Computed values

calcium metaniobate (CaNb2O6) (space group C2/m), (010) facet, 3.8 Å thin film
functional: HSE12s
IP: 8.5 eV

C2 Ge1 Si13 (space group Cm)
functional: HSE12s
density of states within about 0.4 eV of the Fermi energy: 0.047 states/eV per atom

InGaAsSb (space group Cm), (010) surface, 10.8 Å film
functional: DFT (PBEsol)
IP: 4.7 eV

Mn2GeI6, sheet
functional: HSEsol
calculated maximum gap around the Fermi energy: 3.720 eV
calculated ε(lowest unoccupied) − ε(highest occupied): 3.720 eV
highest spin magnetic moment among all atomic sites: 4.542 Bohr magnetons